Crystal & Symmetry & System & Functional & Remark & Formation energy E_f [eV] \\
\hline
trigonal scandium hafnium nitride (Sc2Hf3N4) & P-3m1, No. 164 & neutral Vac(Hf), 1a site (0, 0, 0), Hf-rich conditions & DFT-r2SCAN & - & 3.5 \\
cubic lead tin telluride (Pb7SnTe8) & Fm-3m, No. 225 & neutral Vac(Sn), Sn-rich limit & r2SCAN+rVV10 & - & 0.9 \\
tetragonal Ir-Ga compound IrGa3 & P42/mnm, No. 136 & neutral Vac(Ir), Ir-rich limit & DFT-r2SCAN & Another defect let the crystal relax to a form that is 6 meV per atom lower, so the crystal is unstable at 0 K, and these numbers are for the undistorted form & 1.5 \\
cubic calcium iron titanium oxide (CaFe3Ti4O12) & Im-3, No. 204 & neutral Vac(O), O-rich limit & r2SCAN+U & - & 5.7 \\
orthorhombic Cs2SiP2 & Ibam, No. 72 & neutral Vac(P), P-rich limit & r2SCAN+rVV10 & - & 2.9 \\
hexagonal strontium gallium nitride (Sr3GaN3) & P63/m, No. 176 & neutral Vac(Ga), Ga-rich limit & DFT-r2SCAN & - & 3.6 \\
cubic lanthanum gold antimonide (La3Au3Sb4) & I-43d, No. 220 & neutral Vac(La), La-rich limit & r2SCAN+rVV10 & - & 5.7 \\
cubic copper indium oxide (Cu6InO8) & Fm-3m, No. 225 & neutral Vac(O), O-rich limit & DFT-r2SCAN & - & 2.4 \\